Calculated properties

Q: What does r²SCAN+rVV10 give for the reaction O-Hf(C5H5)(NMe2)2* + MeOH → O-Hf(C5H5)(NMe2)(OMe)* + HNMe2 (co-reactant's ligand exchange; following O-H* + HfCp(NMe2)3 → O-Hf(C5H5)(NMe2)2* + HNMe2; the grafted Hf is bonded to one O of the surface) on alpha-cristobalite SiO$_2$ (101) surface, single silanol coverage 4.9 /nm² (in-plane supercell area 1.63 nm²) (remark: the saddle covers only part of the step)?
A: The zero-point correction to the activation barrier (from the adsorbed state) is -0.09 eV and the zero-point correction to the transition-state energy (relative to the separated reactants) is -0.01 eV.

Task: estimate the r²SCAN+rVV10 result for the etch step (*Si)2(*SiH)SiF + HF(g) → (*Si)2SiF2 + *SiH2 (HF breaking the Si-Si dimer bond; biaxially strained by -2%) on Si(100)-(2×1), with one H on each dimer atom (1.14 nm² cell).
Answer: zero-point correction to the activation barrier (from the adsorbed state) -0.10 eV, zero-point correction to the transition-state energy (relative to the separated reactants) -0.03 eV, zero-point correction to the adsorption energy before reaction 0.07 eV and zero-point correction to the reaction energy (from the separated reactants to the product) 0.04 eV